Calculated properties

crystal & system & theory & remark & result \\
\hline
surface reaction MoBr$_4$* + Al* ⟶ MoBr$_3$* + AlBr* on the Mo(110) slab & - & harmonic transition-state theory on r²SCAN+rVV10//rev-vdW-DF2 & the same calculation in rev-vdW-DF2 missed its lab check on barriers; close to its periodic image, so may depend on the cell's size; a reactant or product has no intact minimum; further bonds break past the saddle & log10 of the forward rate constant in s⁻¹ (200 °C, per site at unit coverages) 7.2; log10 of the forward rate constant in s⁻¹ (300 °C, per site at unit coverages) 8.2; log10 of the forward rate constant in s⁻¹ (400 °C, per site at unit coverages) 8.8 \\
SiCl$_3$N(CH$_3$)$_2$* -> SiCl$_2$N(CH$_3$)$_2$* + Cl* on δ-Ni$_2$Si(100) with Ni termination, in the b < a < c setting & - & harmonic transition-state theory on rev-vdW-DF2 & this method missed its lab check on barriers & log10 of the forward rate constant in s⁻¹ (200 °C) 8.9; log10 of the forward rate constant in s⁻¹ (300 °C) 9.5; log10 of the forward rate constant in s⁻¹ (400 °C) 9.9; log10 of the backward rate constant in s⁻¹ (300 °C, per site at unit coverages) 0.2; log10 of the reaction probability per collision from the gas (300 °C) 0.0 \\
surface reaction SiH$_2$SiH$_2$(ad) → 2 SiH$_2$(ad) on the Si-terminated (011) face of IrSi (lattice constants b < a < c) & - & harmonic transition-state theory on r²SCAN+rVV10//rev-vdW-DF2 & the same calculation in rev-vdW-DF2 missed its lab check on barriers; an adsorbate has partly split; a pose with a barely broken bond is lower & log10 of the forward rate constant in s⁻¹ (200 °C) 7.9; log10 of the forward rate constant in s⁻¹ (300 °C) 8.7; log10 of the forward rate constant in s⁻¹ (400 °C) 9.3 \\
reaction RhCp(CO)2* + H* → Rh(CO)2* + CpH* on Rh(111) precovered with 12.7 H per nm² & 1.57 nm² cell & harmonic transition-state theory on optB88-vdW//rev-vdW-DF2 & the same calculation in rev-vdW-DF2 missed its lab check on clean surfaces' barriers; the barrier may be too high, as the path starts above the reactants' lowest state; no saddle was found on the path; may be too fast, as any rise to the separated fragments isn't counted & log10 of the forward rate constant in s⁻¹ (200 °C, per site at unit coverages) -10.1; log10 of the forward rate constant in s⁻¹ (300 °C, per site at unit coverages) -5.6; log10 of the forward rate constant in s⁻¹ (400 °C, per site at unit coverages) -2.4 \\
the reaction cyclo[C(C)CCHC(CC)CHCH]* → CCHC(CC)CHCHCC* on Ru(0001) & - & harmonic transition-state theory on RPBE//rev-vdW-DF2 & - & log10 of the forward rate constant in s⁻¹ (200 °C) 4.9; log10 of the forward rate constant in s⁻¹ (300 °C) 6.5; log10 of the forward rate constant in s⁻¹ (400 °C) 7.5; log10 of the backward rate constant in s⁻¹ (300 °C) 4.7 \\
the reaction CH4* → CH3* + H* on Si-terminated Mo3Si(110) & - & harmonic transition-state theory on RPBE//rev-vdW-DF2 & the barrier may be too low, as DFT didn't follow the whole path & log10 of the forward rate constant in s⁻¹ (200 °C) -2.9; log10 of the forward rate constant in s⁻¹ (300 °C) -0.8; log10 of the forward rate constant in s⁻¹ (400 °C) 0.8; log10 of the backward rate constant in s⁻¹ (300 °C, per site at unit coverages) 5.0; log10 of the reaction probability per collision from the gas (300 °C) -14.0 \\
reaction Ti(N(CH3)2)2(NH3)Cl* → Ti(N(CH3)2)2(HCl)(NH2)* on N/Ti-terminated TiN(100) & - & harmonic transition-state theory on RPBE//rev-vdW-DF2 & - & log10 of the forward rate constant in s⁻¹ (200 °C) -2.6; log10 of the forward rate constant in s⁻¹ (300 °C) 0.2; log10 of the forward rate constant in s⁻¹ (400 °C) 2.3 \\
reaction Al(N(CH3)2)2* → Al(N(CH3)2)* + N(CH3)2* on Al-terminated RuAl(100) & - & harmonic transition-state theory on rev-vdW-DF2 & this method missed its lab check on barriers & log10 of the forward rate constant in s⁻¹ (200 °C) 3.6; log10 of the forward rate constant in s⁻¹ (300 °C) 5.3; log10 of the forward rate constant in s⁻¹ (400 °C) 6.5; log10 of the backward rate constant in s⁻¹ (300 °C, per site at unit coverages) 9.1 \\
reaction Ti(CH3)2Cp2* → Ti(cyclo[CCHCHCHCH])(CH3)2(Cp)* + H* on Si-terminated C49-TiSi2(021) (axes a < c < b) & - & harmonic transition-state theory on optB88-vdW//rev-vdW-DF2 & the same calculation in rev-vdW-DF2 missed its lab check on barriers; the barrier may be far too high, as the path may not begin at the reactant's lowest pose & log10 of the forward rate constant in s⁻¹ (200 °C) -0.8; log10 of the forward rate constant in s⁻¹ (300 °C) 1.7; log10 of the forward rate constant in s⁻¹ (400 °C) 3.5; log10 of the backward rate constant in s⁻¹ (300 °C, per site at unit coverages) -0.9; log10 of the reaction probability per collision from the gas (300 °C) -5.5 \\
Ni(CO)$_4$_ad → Ni(CO)$_3$_ad + CO_ad on NiSi(010) (Ni/Si-term., b < a < c) & - & harmonic transition-state theory on optB88-vdW//rev-vdW-DF2 & the same calculation in rev-vdW-DF2 missed its lab check on barriers; it probably has a faster way to split & log10 of the forward rate constant in s⁻¹ (200 °C) 10.5; log10 of the forward rate constant in s⁻¹ (300 °C) 10.9; log10 of the forward rate constant in s⁻¹ (400 °C) 11.2; log10 of the backward rate constant in s⁻¹ (300 °C, per site at unit coverages) 2.7; log10 of the reaction probability per collision from the gas (300 °C) 0.0 \\
NCCN* → 2 CN* on Ir(211) & - & harmonic transition-state theory on rev-vdW-DF2 & this method missed its lab check on barriers & log10 of the forward rate constant in s⁻¹ (200 °C) 7.6; log10 of the forward rate constant in s⁻¹ (300 °C) 8.7; log10 of the forward rate constant in s⁻¹ (400 °C) 9.4; log10 of the backward rate constant in s⁻¹ (300 °C, per site at unit coverages) -3.5 \\
reaction SiCl* + H* → HCl* + Si* on Si-terminated TiSi(210) (axes b < c < a) & - & harmonic transition-state theory on r²SCAN+rVV10//rev-vdW-DF2 & the same calculation in rev-vdW-DF2 missed its lab check on barriers; only an estimate, as no saddle converged & log10 of the forward rate constant in s⁻¹ (200 °C, per site at unit coverages) -3.6; log10 of the forward rate constant in s⁻¹ (300 °C, per site at unit coverages) -0.7; log10 of the forward rate constant in s⁻¹ (400 °C, per site at unit coverages) 1.3; log10 of the backward rate constant in s⁻¹ (300 °C, per site at unit coverages) 6.2 \\